Relaxed structures from a DFT study of these cases:
- cleavage on the (0001) plane of TaN (P-62m); ε-phase structure
- the (0001) surface of TaN (P-62m); ε-phase structure, a cut that shares one atomic plane's atoms between the two sides, with N outermost on one side and Ta and N on the other

They can include metastable forms, forms that only their symmetry keeps from distorting, and reference structures, such as a clean host or a free molecule. Many lattices were held, and may come from another functional. Learned potentials proposed many of the starting structures, and made any amorphous part.

A slab (18 N and 18 Ta atoms), relaxed in r2SCAN with the first 8 atoms held:
36
Lattice="5.201 0 0 2.6005 4.5042 0 0 0 30" pbc="T T F"
Ta 2.6 1.501 13.523
Ta 5.201 3.003 13.523
Ta 0 0 14.978
N 2.041 0 14.978
N 4.181 1.768 14.978
N 1.58 2.737 14.978
Ta 2.6 1.501 16.432
Ta 5.201 3.003 16.432
N 4.162 1.689 6.4
N 6.762 2.815 6.4
Ta 5.119 0 6.454
Ta 2.588 1.505 7.649
Ta 5.189 3 7.649
Ta 0.008 0 9.176
N 2.051 0 9.196
N 4.183 1.769 9.173
N 1.582 2.735 9.173
Ta 2.6 1.5 10.609
Ta 5.2 3.004 10.609
N 2.037 0 12.084
Ta 5.199 0 12.094
N 4.181 1.766 12.082
N 6.781 2.738 12.082
Ta 0.004 0 17.903
N 2.046 0 17.89
N 4.178 1.764 17.886
N 6.778 2.74 17.886
Ta 2.594 1.508 19.345
Ta 5.194 2.996 19.345
Ta 0.007 0 20.754
N 2.058 0 20.782
N 4.169 1.733 20.78
N 6.77 2.771 20.78
Ta 2.581 1.45 22.287
Ta 5.182 3.054 22.287
N 2.704 0 23.525

A slab (18 N and 18 Ta atoms), relaxed in r2SCAN with the first 12 atoms held:
36
Lattice="5.201 0 0 2.6005 4.5042 0 0 0 28.5" pbc="T T F"
Ta 0 0 12.068
N 2.041 0 12.068
N 4.181 1.768 12.068
N 1.58 2.737 12.068
Ta 2.6 1.501 13.523
Ta 5.201 3.003 13.523
Ta 0 0 14.978
N 2.041 0 14.978
N 4.181 1.768 14.978
N 1.58 2.737 14.978
Ta 2.6 1.501 16.432
Ta 5.201 3.003 16.432
Ta 0 0 6.397
N 1.934 0 6.401
N 4.234 1.675 6.401
N 1.633 2.829 6.401
Ta 2.6 1.501 7.585
Ta 5.201 3.003 7.585
Ta 0 0 9.214
N 2.034 0 9.164
N 4.184 1.761 9.164
N 1.584 2.743 9.164
Ta 2.6 1.501 10.592
Ta 5.201 3.003 10.592
Ta 0 0 17.899
N 2.039 0 17.885
N 4.182 1.766 17.885
N 1.581 2.738 17.885
Ta 2.6 1.501 19.354
Ta 5.201 3.003 19.354
Ta 0 0 20.802
N 2.04 0 20.785
N 4.181 1.767 20.785
N 1.58 2.737 20.785
Ta 2.6 1.501 22.222
Ta 5.201 3.003 22.222

A slab (18 N and 18 Ta atoms), relaxed in r2SCAN with the first 8 atoms held:
36
Lattice="5.201 0 0 2.6005 4.5042 0 0 0 30" pbc="T T F"
Ta 2.6 1.501 13.523
Ta 5.201 3.003 13.523
Ta 0 0 14.978
N 2.041 0 14.978
N 4.181 1.768 14.978
N 1.58 2.737 14.978
Ta 2.6 1.501 16.432
Ta 5.201 3.003 16.432
N 4.15 1.82 6.391
Ta 5.115 0.15 6.462
Ta 2.585 1.479 7.672
Ta 5.228 3.005 7.672
Ta 2.601 4.503 9.116
N 2.061 0.003 9.178
N 4.174 1.779 9.177
N 6.768 2.721 9.178
Ta 2.599 1.502 10.61
Ta 5.201 3.005 10.61
Ta 0 0 12.089
N 2.038 0.001 12.083
N 4.182 1.765 12.08
N 6.782 2.739 12.083
N 2.04 0.005 17.888
N 4.183 1.763 17.897
N 6.777 2.74 17.888
Ta 2.602 4.502 17.916
Ta 2.599 1.507 19.335
Ta 5.197 3.007 19.335
N 4.198 1.738 20.744
N 2.024 0.021 20.753
N 6.771 2.762 20.753
Ta 2.617 4.475 20.847
Ta 2.65 1.351 22.285
Ta 5.306 2.884 22.285
N 0.88 1.363 23.054
N 6.181 4.423 23.054

A slab (18 N and 18 Ta atoms), relaxed in r2SCAN with the first 12 atoms held:
36
Lattice="5.201 0 0 2.6005 4.5042 0 0 0 28.5" pbc="T T F"
Ta 0 0 12.068
N 2.041 0 12.068
N 4.181 1.767 12.068
N 1.58 2.737 12.068
Ta 2.601 1.501 13.523
Ta 5.201 3.003 13.523
Ta 0 0 14.978
N 2.041 0 14.978
N 4.181 1.767 14.978
N 1.58 2.737 14.978
Ta 2.601 1.501 16.432
Ta 5.201 3.003 16.432
Ta 0 0 6.398
N 1.934 0 6.4
N 4.234 1.674 6.4
N 1.634 2.829 6.401
Ta 2.601 1.501 7.584
Ta 5.201 3.002 7.584
N 4.184 1.76 9.163
N 1.584 2.743 9.163
Ta 2.601 4.504 9.214
N 4.634 4.504 9.163
Ta 2.601 1.501 10.592
Ta 5.201 3.003 10.592
N 2.032 0.008 17.882
N 4.192 1.763 17.882
N 1.575 2.728 17.864
Ta 2.595 4.494 17.923
Ta 2.631 1.532 19.351
Ta 5.213 3.044 19.351
N 2.009 0.081 20.776
N 4.267 1.78 20.776
Ta 2.55 4.416 20.808
Ta 2.642 1.523 22.216
Ta 5.199 3.049 22.216
N 0.94 1.628 23.055

A slab (18 N and 18 Ta atoms), relaxed in r2SCAN with the first 8 atoms held:
36
Lattice="5.201 0 0 2.6005 4.5042 0 0 0 30" pbc="T T F"
Ta 2.6 1.501 13.523
Ta 5.201 3.003 13.523
Ta 0 0 14.978
N 2.041 0 14.978
N 4.181 1.768 14.978
N 1.58 2.737 14.978
Ta 2.6 1.501 16.432
Ta 5.201 3.003 16.432
N 4.151 1.818 6.39
Ta 5.116 0.147 6.462
Ta 2.587 1.477 7.672
Ta 5.23 3.003 7.672
Ta 2.603 4.5 9.115
N 2.063 0.001 9.178
N 4.175 1.777 9.177
N 6.769 2.719 9.178
Ta 2.599 1.502 10.61
Ta 5.2 3.003 10.61
N 2.039 0.001 12.083
N 4.182 1.764 12.081
N 6.781 2.739 12.083
Ta 2.601 4.503 12.09
N 2.036 0.002 17.896
Ta 5.198 0.001 17.916
N 4.185 1.77 17.889
N 1.584 2.735 17.888
Ta 2.607 1.502 19.335
Ta 5.206 3.007 19.334
N 2.008 0.006 20.744
Ta 5.169 0.001 20.845
N 4.212 1.765 20.752
N 1.605 2.741 20.753
Ta 2.445 1.543 22.288
Ta 5.051 2.98 22.284
N 3.339 3.081 23.037
N 5.951 1.47 23.077

A slab (18 N and 18 Ta atoms, net moment 0.7 μB), relaxed in r2SCAN with the first 8 atoms held:
36
Lattice="5.201 0 0 2.6005 4.5042 0 0 0 30" pbc="T T F"
Ta 2.6 1.502 13.523
Ta 5.201 3.003 13.523
Ta 0 0 14.978
N 2.041 0 14.978
N 4.181 1.768 14.978
N 1.58 2.737 14.978
Ta 2.6 1.502 16.432
Ta 5.201 3.003 16.432
N 4.165 1.689 6.399
N 6.766 2.816 6.399
Ta 5.122 0 6.451
Ta 2.592 1.505 7.648
Ta 5.193 3 7.648
Ta 0.012 0 9.174
N 2.054 0 9.195
N 4.186 1.769 9.172
N 1.585 2.735 9.172
Ta 2.602 1.5 10.608
Ta 5.202 3.005 10.608
N 2.038 0 12.083
Ta 5.2 0 12.094
N 4.182 1.766 12.082
N 1.581 2.738 12.082
Ta 0.004 0 17.906
N 2.046 0 17.887
N 4.177 1.764 17.887
N 6.777 2.74 17.887
Ta 2.591 1.507 19.344
Ta 5.192 2.998 19.344
Ta 0.01 0 20.764
N 2.06 0 20.785
N 4.158 1.731 20.775
N 6.759 2.774 20.775
Ta 2.571 1.462 22.283
Ta 5.172 3.042 22.283
N 2.738 0 23.501
